DFT results

## GaN, Fe(Ga)-P(N) complex, defect charge -1, Cs point symmetry
RPBE at r²SCAN's lattice results
mean P–Ga distance (defect P to 3 Ga neighbours): 2.204 Å